DFT results

hafnium titanium palladium germanide HfTiPd2Ge4 (P4mm) by r2SCAN meta-GGA -> a 3.837 angstrom, length of lattice vector c 8.902 angstrom, volumetric mass density 9.245 g cm⁻³, mean distance to the closest neighbouring atom 2.662 angstrom, avg. distance from Ti to its 12 NNs 2.854 angstrom
intermetallic NbMoNi14 (P4/mmm), nickel-site cobalt (Co_Ni) (site 2 of 5), 1 in 28 by r2SCAN meta-GGA -> electronic density of states near the Fermi level (within about 0.4 eV) 0.955 states/eV per atom, spin polarisation in the vicinity of the Fermi level -50.13 %, net magnetic moment of the simulation cell (spin only) 8.926 Bohr magnetons, largest atomic spin magnetic moment 2.110 Bohr magnetons
(001) P1 Ru1 S1 surface (P2_1/c), 5.4 Å film by HISS (remark: doubtful: it includes the strain energy of another functional's geometry) -> E_surf 1.07 J m-2
intermetallic Cu7Zn (Fm-3m), neutral copper vacancy (V_Cu) (next to 10 Cu and 2 Zn), 32-atom cell by vdW-DF -> electronic density of states near the Fermi level (within about 0.4 eV) 0.286 states/eV per atom
intermetallic RuCuAl2 (Fm-3m), aluminum-site germanium (Ge_Al), 1 in 16 by DFT-LDA -> electronic density of states near the Fermi level (within about 0.4 eV) 0.408 states/eV per atom
(001) rock-salt CrN surface (Fm-3m), 6.1 Å film by PBEsol+SOC (remark: not the ground state) -> net magnetic moment μ 1.29 μ_B/atom
(100) intermetallic Zr6MoAg surface (C2/m), 7.0 Å film by r2SCAN meta-GGA -> E_surf 1.66 J m-2
(100) Ca2 P1 Sb2 Sc2 surface (I4/mmm), 9.7 Å film by r²SCAN+SOC -> electronic density of states near the Fermi level (within about 0.2 eV) 0.639 states/eV per atom